Simulation summary

DFT-HSE06 gives cubic MoMnFeGa (F-43m) (remark: doubtful: it includes the strain energy of another functional's geometry) a formation energy from the elements of 0.6 eV atom⁻¹. HSE12s predicts that Ti3V2N4 (C2/m) has a calculated VBM–CBM gap of 0.0 eV. DFT-r2SCAN predicts that a nickel-for-tin substitution (Ni_Sn) in stannite-type Cu2HgSnTe4 (1 in 4) has a substitution energy of 0.8 eV. DFT (LDA) gives the (010) surface of Ti13Ni2 (P-1) (12.8 Å film) (remark: doubtful: it includes the strain energy of another functional's geometry) a surface energy per unit area of 2.4 J m⁻².